Simulation summary

| Crystal | Case | Method | Remark | ¹⁷O quadrupole coupling C_Q (eQV_zz/h) [MHz] |
|---|---|---|---|---|
| a-InGaZnO4 at a low density of 5.53 g/cm³ | O atom (bonded to 1 In, 1 Ga and 1 Zn; 3.40 Å from the defect) at interstitial H (charge +1; as a hydroxyl; nearest metals Zn at 2.5 Å, In at 2.6 Å, Zn at 2.6 Å, Ga at 2.7 Å and Zn at 2.9 Å) | HSE06 on r2SCAN geometries | such values missed their lab check; a learned potential made the glass; the structure isn't a minimum in HSE06; includes a lasting rearrangement of the glass | 5.72 |